Br-substituted In₂O₃ (Ia-3, 2.08% of O atoms replaced, dopant density 9.5×10²⁰ cm⁻³) (without spin-orbit coupling, periodic arrangement of neutral dopant atoms, undoped bulk r2SCAN cell dimensions) was studied in r²SCAN (remark: the same calculation in HSE06 missed its lab check), where its Fermi level relative to the valence band maximum equals 2.863 eV, its absorption-edge blueshift equals 1.230 eV, its optical effective mass of electrons m*_opt equals 0.391 m_e and its unscreened plasma energy ħω_p equals 1.83 eV.
The reaction SiH4(g) + H* → SiH3* + H2(g) (exchange with a surface group; the molecule's Si atom gives one of its own H atoms to the leaving group, and takes the surface's) at a surface Sn atom next to Ge on hydrogen-passivated germanium (001) surface with 2×1 periodicity (2.56 nm² surface cell) was studied in transition-state theory on RPBE//r2SCAN+rVV10 (remark: not checked against measurements; a lower path may exist), where its log10 of the reaction rate per free site in s⁻¹ from the gas at 1 Torr and 300 °C equals -15.2, its log10 of the reaction rate per free site in s⁻¹ from the gas at 1 Torr and 400 °C equals -12.1 and its log10 of the reaction rate per free site in s⁻¹ from the gas at 1 Torr and 500 °C equals -9.8.
Within rev-vdW-DF2, an ordered monolayer of the phosphonic acid C11H26NO3P (R-PO(OH)2 → RPO3H* + ½ H2, R = 11-aminoundecyl) on clean Cu(100) (coverage 4.51 molecules nm⁻², 2 per surface cell) (remark: this kind of calculation missed its lab check; such changes were mostly too negative) is found to have a work function change upon coating of -0.31 eV.
Within LAK on r2SCAN geometries, an O atom (bonded to 2 In and 2 Zn; 3.46 Å from the defect) at an O vacancy holding one H (charge +1; as H on metal; the missing O was bonded to 2 In and 1 Zn; nearest metals Zn at 1.8 Å, In at 2.0 Å, In at 2.3 Å, In at 3.2 Å and Zn at 3.5 Å) in amorphous In-Zn oxide (In:Zn = 1:2) (remark: such values missed their lab check; a learned potential made the glass) is found to have a ¹⁷O quadrupolar coupling constant C_Q of 1.71 MHz.